Computed values

r²SCAN gives a P atom occupying a F lattice site (P_F) in rhombohedral YOF (R-3m, no. 166) an on-site magnetic moment of P in the -1 charge state, integrated over the PAW sphere of 0.35 μB.